Calculated properties

At the DFT (PBE) level, CoLaSi (space group P213) shows a formation energy of -0.65 eV/atom.
According to DFT (r2SCAN), Ge2Li2Sr (space group I4/mmm) has a formation energy of -0.51 eV/atom.
According to r2SCAN+rVV10, Ag2As4LaY (space group Cm) has a formation energy of -0.91 eV/atom.
At the r2SCAN+U level, Fe2O3 (space group Cm) shows a formation energy of -1.63 eV/atom. As measured, Fe2O3 (R-3c) has a formation enthalpy of -824.2 kJ/mol, or -1.708 eV/atom.